DFT results

Compound	Symmetry	System	Functional	Remark	Result
In1 O1 Sc1 Y2	No. 123	-	r²SCAN+D3(BJ)-ATM	-	density of states within about 0.2 eV of the Fermi level 0.682 states/eV per atom
KLu2FeS6	R-3	-	HSE06	-	volume 26 Å³/atom
Al2 F7 K1	No. 65	-	r²SCAN+D3(BJ)-ATM	-	calculated smallest direct gap 7.587 eV
Ag1 Au2 Nb1	No. 123	-	PET-OMAD-S (machine-learned potential)	-	lowest optical phonon at the zone centre (negative if imaginary) 74.89 cm⁻¹
ordered SnS1.5Te0.25Se0.25	No. 6	-	rVV10	-	formation energy -0.4 eV/atom
Li1 Ni2 P2	No. 139	+3% biaxial strain in the (001) plane	r²SCAN	without LO-TO splitting	highest zone-center phonon 465 cm-1
Pt1 Y3 Zn2	No. 123	-	MACE-MPA-0 (machine-learned potential)	-	elastic constant C44 36.63 GPa; Poisson's ratio (Hill average) 0.293; longitudinal speed of sound in a polycrystal 3.884 km/s; transverse speed of sound in a polycrystal 2.101 km/s; elastic Debye temperature 247.9 K
Br5 Cs1 Rb3 Tl1	No. 1	-	HSE06	-	shear modulus (Hill average) 6.11 GPa; Young's modulus (Hill average) 15.67 GPa; highest zone-centre vibration of the computed cell 96.69 cm⁻¹; energy of mixing from Cs4TlBr5 and Rb4TlBr5 in the I4 structure 3.495 meV/atom; Poisson's ratio (Hill average) 0.282; longitudinal speed of sound in a polycrystal 2.295 km/s
Ru2CuAl3	Cmmm	at 5 GPa	PET-OMAD-S (machine-learned potential)	-	lowest optical phonon at the zone centre (negative if imaginary) 144.3 cm⁻¹
Al1 La1 S1 Se1	No. 6	+1.6% biaxial strain in the (001) plane	r²SCAN	-	energy relative to the unstrained cell 4.626 meV/atom; mean in-plane stress, positive in tension 1.881 GPa
Cs1 Gd3 Na2 S6	No. 12	-	SevenNet-0 (machine-learned potential)	-	formation energy -1.8 eV/atom
rhombohedral perovskite BiAlO3	-	-	WC	doubtful: it includes the strain energy of another functional's geometry	formation energy -2.1 eV/atom
In1 S1 Sb3 Se3 Te2	No. 8	-	r²SCAN+D3(BJ)-ATM	-	volume 29 Å³/atom
Ag1 Au1 F6	No. 148	-	PBEsol	-	lowest optical phonon at the zone centre (negative if imaginary) 39.53 cm⁻¹
Au4 Cu1	No. 139	-	PBEsol	-	resistivity at 300 K 3 μΩ cm
ordered Si0.5Ge0.5	No. 194	-	CHGNet 0.3.0 (machine-learned potential)	doubtful: it relaxed to a cell whose proportions differ from the given one's by over 8%	energy relative to the zinc blende structure 208.1 meV/atom
Ag2 In3 Sn1	No. 42	-	HSE06	-	volume 23 Å³/atom
β-silicon nitride	No. 176	+2.25% shear strain between [0001] and [11-20]	vdW-DF3-opt2	-	energy relative to the unstrained cell 1.619 meV/atom; shear stress 2.178 GPa
Al2 Au1 Ni3 Ti2	No. 115	-	r²SCAN	-	density of states within about 0.2 eV of the Fermi level 0.756 states/eV per atom
KLaHf2O6	C2/m	-	MACE-MPA-0 (machine-learned potential)	-	volume 19 Å³/atom
TiSn	I4/mmm	-	HSE06	-	volume 21 Å³/atom
Al5 Ir1	No. 47	-	optB88-vdW	-	calculated band gap 0.0 eV
ordered Mg0.5Hg0.5S0.75Se0.25	No. 160	-1% biaxial strain in the (11-20) plane	HSE06	-	strain normal to the (11-20) plane 0.955 %
ordered Si0.5Sn0.5	No. 186	-	GFN1-xTB (tight binding)	without LO-TO splitting	highest zone-center phonon 359 cm-1